Computed values

## Zr4MnRh3 (Im-3m, #229)
r2SCAN results
cell volume per atom: 17.3 A^3/atom